Within r²SCAN, the (001) surface of Ca4PtAu (C2/c) (10.9 Å film) is found to have an average nearest-neighbor distance of 2.897 Å, a slab thickness d between the centres of the outermost atoms of 9.405 Å and a shortest interatomic distance of 2.743 Å.

Within vdW-DF-cx, NiPtW(100) (I4mm, No. 107) (thickness t = 6.8 Å) (remark: doubtful: it includes the strain energy of another functional's geometry) is found to have a γ_surf of 3.3 J/m².

Within vdW-DF-cx, GaIr2Ti (P4/mmm, No. 123) is found to have a DOS near E_F (about ±0.4 eV) of 0.554 states/eV per atom.

Within PBEsol, ordered TiTa0.5Nb0.5Co2Al2 (Cm, No. 8) is found to have a DOS near E_F (about ±0.4 eV) of 0.685 states/eV per atom and a mixing enthalpy with respect to Amm2 TiTaCo2Al2 and Amm2 TiNbCo2Al2 of -0.361 meV per atom.

P(V) in paramontroseite VO2 (sublattice concentration 1/8) was studied in HSE06, where its total magnetic moment per cell equals 8 μ_B and its largest local magnetic moment (spin contribution) equals 1.076 μ_B.

Within r²SCAN, the (100) surface of HfGe2BiO8 (I-4m2) (10.2 Å film) is found to have an average nearest-neighbor distance of 1.824 Å, a slab thickness d between the centres of the outermost atoms of 9.329 Å and a shortest interatomic distance of 1.730 Å.

Within AM05, a film with its surfaces parallel to the (001) planes of Au2Ca4Sr (approximately 8 Å thick, indexed in the ordered unit cell, with Y on the outermost Ca sites) is found to have an E_vac − E_F of 1.6 eV.

The (001) surface of RbCdGeAs2 (P-1) (12.2 Å film) was studied in r²SCAN, where its calculated energy gap equals 1.4 eV.

Within HSE06, neutral Al(In) in ordered In0.5Al0.5P0.75As0.25 (Cmm2, No. 35) (32-atom host supercell) is found to have a calculated largest energy gap near the Fermi level of 1.976 eV and a calculated HOMO-LUMO energy gap ΔE_HL of 1.976 eV.

AuAsTe(010) (Cm, No. 8) (thickness t = 4.0 Å) was studied in PBEsol, where its average nearest-neighbor distance equals 2.485 Å, its slab thickness d between the centres of the outermost atoms equals 2.814 Å and its shortest interatomic distance equals 2.464 Å.

Mo2WNb3(100) (Cmmm, No. 65) (thickness t = 6.8 Å) was studied in HSE06 (remark: doubtful: the cells may differ in a second way, such as a distortion that only some of them made, so their differences needn't come from the stated change), where its E_vac − E_F equals 4.7 eV.

Neutral V(C) (site 1 of 3) in ordered Hf0.25Ti0.75MoC2 (P2/m, No. 10) (32-atom host supercell) was studied in r²SCAN-L, where its DOS near E_F (about ±0.4 eV) equals 0.353 states/eV per atom.

Within r²SCAN, InNiY2(110) (P4/mmm, No. 123) (thickness t = 4.8 Å) is found to have a DOS near E_F (about ±0.2 eV) of 0.782 states/eV per atom.

Within HSE06, GaZn3Pu2 (R-3m, No. 166) is found to have a calculated energy gap of 0.0 eV.

Within AM05, a neutral Ba vacancy in NaBaAgSnS4 (I-4) (32-atom cell, from the pure elements) (remark: doubtful: it includes the strain energy of another functional's geometry) is found to have a ΔE_f of 5.4 eV.

Sr2Ba4O5N (C2, No. 5) (closely spaced dopants) was studied in r²SCAN, where its total magnetic moment per cell equals 2 μ_B and its largest local magnetic moment (spin contribution) equals 0.657 μ_B.